Computed values

ωB97X-D3(BJ) gives the gas-phase ligand exchange Ru(CH3)Cp(CO)2 + Zn(C2H5)2 → Ru(C2H5)Cp(CO)2 + Zn(C2H5)(CH3) a length of the first reactant's ruthenium–carbon bond undergoing reaction of 2.12 Å, a Mayer bond order of the reacting Ru-C bond in the first reactant of 0.94, a Hirshfeld partial charge on the Ru atom of the first reactant of 0.33 e, a R_Zn–C (reacting bond in reactant 2) of 1.96 Å, a Mayer bond index for the Zn-C bond that reacts in the second reactant of 0.97 and a charge on the zinc centre in the second reactant by Hirshfeld partitioning of 0.48 e. r2SCAN with semicore states gives a Ga atom (bonded to 5 O at 1.88 to 2.04 Å) in amorphous In-Ga oxide (In:Ga = 1:5) (defect-free, quenched sample 3) (remark: such values missed their lab check; a learned potential made the glass) a ⁷¹Ga quadrupole coupling constant (C_Q) of 18.4 MHz. r2SCAN on r2SCAN+rVV10 geometries predicts that the adsorbed product of the step Ta(NtBu)(NEt2)3 → Ta(NtBu)(NEt2)2* + NEt2* on bare TiN(100) (coverage 0.86 per nm²) (remark: the product may have lower forms) has a Φ_(surface+adsorbate) of 2.17 eV. r2SCAN+rVV10 predicts that an F atom (in F5Mo; bonded to Mo, and to In of the surface; F-Mo 1.93 Å, F-surface In 2.30 Å; one of 2 alike) of reacted MoF6 (split into F5MoO (with O from the slab, on In) and F (on In)) on adsorbate-free In2O3(111) in the bixbyite structure (0.56 nm⁻² coverage) (remark: other products may be lower) has a vertical distance above the highest heavy atom of the adsorbate-free surface of 1.1 Å. RPBE predicts that Ru substituting for Mo at the coincidence interface of tetragonal MoSi2(110) with Ti-terminated TiN(111) (one impurity atom per 0.71 nm², near-coincidence match of 4:9 surface cells, in-plane rotation 0.1°, misfit accommodated by straining TiN 0.9% and 0.6%) (remark: the same calculation in r2SCAN missed its lab check; an idealized interface, with no sites tried inside the TiN; the conductor would break within itself first) has a Rice-Wang change in work of separation per solute atom, solute on the MoSi2 fracture surface (negative if embrittling) of -0.72 eV. r2SCAN ΔSCF on HSE06 geometries predicts that an In atom (bonded to 1 H at 1.92 Å and 5 O at 2.06 to 2.40 Å; bonded to the added H; 6.3 Å into the amorphous InGaZnO4 from the interface) at an O vacancy with added 2 H (charge +2; 6.8 Å into the amorphous InGaZnO4 from the interface) in a stack of a-Al2O3-coated a-InGaZnO4 (remark: atoms' shifts narrowly missed their lab check; one small model of the interface; includes a wider rearrangement of the stack; atoms move off their sites) has a ΔBE(In 3d) vs. the interior mean of defect-free amorphous InGaZnO4 of 0.84 eV. rev-vdW-DF2 gives the band of the Si-O stretch of OH bonded to Si (mixed with the motion of the slab's own bonds; the lower in wavenumber of 2 such; one mode per cell) at the reacting site after the step O-Ru(C5H5)* + H2O → O-Ru(OH)* + CpH (earlier: RuCp2 binds at O-H and loses Cp as CpH) on α-cristobalite SiO2(101) with a single-silanol density of 4.9 nm⁻² (supercell cross-section 1.6 nm²) (remark: not checked against measurements; the product may have lower forms) an IR intensity per cell with the field normal to the surface of 0.3 km/mol. harmonic transition-state theory on r2SCAN+rVV10//rev-vdW-DF2 predicts that cyclo[CH(SiCl2)CHCHCHCH]* → cyclo[CH(SiCl)CHCHCHCH]* + Cl* over Si-terminated C49-TiSi2(021) in the a < c < b axis setting (remark: the same calculation in rev-vdW-DF2 missed its lab check on barriers) has a log10(k_1/s⁻¹), forward step, T = 200 °C of 9.0, a log10(k_1/s⁻¹), forward step, T = 300 °C of 9.7, a log10(k_1/s⁻¹), forward step, T = 400 °C of 10.1 and a log10 of the reverse reaction rate per site in s⁻¹ at unit coverages and 300 °C of 2.8.